First-principles data

Q: What does r²SCAN+rVV10 give for CsNaLiSb [R-3m]?
A: The E_form is -0.6 eV per atom.

Task: estimate the r²SCAN+rVV10 result for CuSn2S4 [P4332].
Answer: E_form -0.5 eV per atom